Calculated properties

Calculations on SrGaB2O6 in R-3 with MACE-MPA-0 (machine-learned potential) yield a lowest optical phonon at the zone centre (negative if imaginary) of 100.2 cm⁻¹. With r2SCAN, we obtain for Nb2CuCS2 in P3m1 a density of states within about 0.2 eV of the Fermi level of 0.262 states/eV per atom, a shear modulus (Hill average) of 78.11 GPa, a Young's modulus (Hill average) of 202.3 GPa, an elastic constant C11 of 268.1 GPa, an elastic constant C12 of 92.27 GPa and an elastic constant C13 of 115.6 GPa.